Calculated properties

When GaAs with 10% GaP, doped with 10^16.7 cm⁻³ Zn, grown at 800 °C with anion share 0.5 is calculated with VASP (PBEsol with hybrid band edges), the log10 of the p-type carrier density in 1/cm³ is 16.69, the log10 of the compensating charge density in e/cm³ is 13.75 and the dopant chemical potential relative to saturation is -1.28 eV.
When Ba<sub>2</sub>PdBi [Fm-3m] is calculated with r2SCAN, the mean atomic volume is 35 Å3/atom.